First-principles data

Compound  Symmetry  Case  Functional  Remark  Result
orthorhombic PbSnS₂  No. 26  -  r2SCAN  -  volume per atom 26.1 Å^3/atom
monoclinic ordered Na₀.₈Li₀.₂F  No. 12  -  r2SCAN  -  net magnetization 0.00 μB/atom
Li2TcF6  P-31m  -  r2SCAN  -  maximum magnetic moment on an individual atom 1.75 Bohr magnetons; volume magnetization μ0M 0.00 T; FM stabilisation energy against the most favourable competing order -1 meV per magnetic atom
orthorhombic CsBaZrF₇  No. 63  -  r2SCAN  -  E_form -3.93 eV/atom
tetragonal Rb₂In₃  No. 139  -  HSE06  -  theoretical smallest direct band-gap energy Eg,dir 0.49 eV
CaCo2Zn3  P6/mmm  -  PBE  -  volume per atom 15.8 Å^3/atom
rhombohedral lithium tetrafluoroborate  No. 146  -  r2SCAN  -  net magnetization 0.00 μB/atom
Mn2WO6  P312  -  r2SCAN+U  -  density 6.52 g/cm³; E_compound − E_competing phases 49 meV atom⁻¹
orthorhombic MnVO₃  No. 33  -  r2SCAN  the magnetic order is undecided  net magnetization 1.20 μB/atom
monoclinic NaTiV₂O₆  No. 12  element: Na  r2SCAN+U  -  average binding energy of the Na atoms 2.19 eV/atom; V_avg for 100% Na extraction 2.19 V; ΔV/V0 on Na insertion (V0 = volume of the Na-free host) 2.1 %; decomposition energy after full sodium extraction (negative if stable) 20 meV atom⁻¹; largest linear strain after removal of all sodium 1.6 %
rhombohedral Li₄Cd₅Bi₅  No. 160  -  r2SCAN+rVV10  -  volume per atom 27.8 Å^3/atom
triclinic rubidium aluminum tungstate  No. 2  -  PBE0  -  E_form -2.40 eV/atom
FeIrS4  P21/c  -  r2SCAN  -  E_form -0.44 eV/atom
orthorhombic CaAl₂Se₄  No. 66  -  r2SCAN's harmonic phonons  -  band-gap ZPR (fixed lattice, r2SCAN phonons) -158 meV; band gap renormalization at 300 K (fixed lattice, r2SCAN phonons) -317 meV
Ba2N  R-3m  -  PBEsol with the coupling to phonons  -  Sommerfeld constant γ 9.90 mJ/(mol K²)
orthorhombic chromium trioxide  No. 40  compare: mixture  PBEsol against the same mixture  -  ΔE vs. competing-phase mixture (PBEsol) -152 meV atom⁻¹
MnFeN2  F-43m  -  r2SCAN  -  net magnetization 0.00 μB/atom
trigonal Mg₂NiF₆  No. 162  -  r2SCAN+U  -  maximum magnetic moment on an individual atom 1.78 Bohr magnetons; volume magnetization μ0M 0.00 T; FM stabilisation energy against the most favourable competing order 0.0 meV per magnetic atom
hexagonal YbCuAs  No. 194  -  r2SCAN  -  density 9.06 g/cm³; E_compound − E_competing phases -17 meV atom⁻¹; E_coh 3.89 eV/atom; DOS(EF) 0.29 per eV per atom
CoSiSe  P21/c  -  r2SCAN  -  density 6.21 g/cm³; E_compound − E_competing phases 216 meV atom⁻¹; E_coh 4.22 eV/atom
rhombohedral PbMgGe₂O₆  No. 148  -  r2SCAN+rVV10  -  E_form -2.04 eV/atom
cubic ScNiAs  No. 216  -  PBE  -  volume per atom 16.6 Å^3/atom
Na2ZrS3  Imm2  -  r2SCAN  -  theoretical electronic band gap 1.95 eV
tetragonal Pr₃Ta₂N₆  No. 139  -  PBEsol, quasi-harmonic to first order  -  average linear thermal expansion coefficient at 300 K (PBEsol) 8.4 ppm/K; mean linear CTE (300–1000 K, PBEsol) 9.3 ppm/K; average Grüneisen parameter at 300 K (PBEsol) 1.94; PBEsol thermal pressure coefficient at 300 K 4.44 MPa/K